DFT (PBEsol) predicts that Fe5Ru4Si3 [Imm2, #44] has a magnetic moment per atom of 0.99 μB/atom.